DFT results

Q: What does WC give for BaPtSn (P-6m2)?
A: The mean density of states in a window of roughly ±0.4 eV centred on EF is 0.822 states/eV per atom.

Q: What does AM05 give for SrScRu2Ge2 (P4mm)?
A: The computed band gap is 0.00 eV.

Q: What does DFT-PBEsol give for V2MoWO10 (P-4) (remark: not the ground state; doubtful: it includes the strain energy of another functional's geometry)?
A: The alloy formation enthalpy from the P4/n parent compounds VMoO5 and VWO5 is 0.330 meV atom⁻¹.

Q: What does DFT-PBEsol give for Ag2CuAl3 (Cmmm) (on the lattice of Ru2CuAl3)?
A: The lowest optical phonon frequency at Γ (imaginary shown as negative) is 30.38 cm⁻¹.

Q: What does r2SCAN+D3(BJ) give for VW2S4 (C2/m)?
A: The magnetization M is 0.41 μ_B/atom.

Task: estimate the DFT (LDA) result for Sc2Y (P6/mmm).
Answer: formation energy 0.06 eV per atom

Q: What does r2SCAN+rVV10 give for Pb5SnTe6 (C2/m) (+0.75% biaxial strain in the (100) plane)?
A: The average volume per atom is 34.0 Å³/atom.

Task: estimate the DFT-PBEsol result for Pt3Cd (P4/mmm).
Answer: average volume per atom 15.8 Å³/atom

Q: What does optB88-vdW give for TiZrSnS6 (Cm)?
A: The computed lowest direct bandgap is 0.711 eV.

Q: What does PBEsol+DMFT give for PdNiCl6 (R-3) (remark: not the ground state)?
A: The largest long-lived d-shell local moment in the paramagnetic state is 1.761 Bohr magnetons and the largest instantaneous d-shell moment m_inst is 1.845 Bohr magnetons.

Task: estimate the DFT-PBEsol result for Pb3S4 (Pbam).
Answer: formation energy -0.34 eV per atom

Task: estimate the DFT-HSE06 result for W3VCN (Imm2) (+3% biaxial strain in the (010) plane, other dimensions held).
Answer: mean density of states in a window of roughly ±0.2 eV centred on EF 0.268 states/eV per atom, E_strained − E_unstrained 51.34 meV atom⁻¹ and average in-plane stress (σxx + σyy)/2 (tensile > 0) 21.86 GPa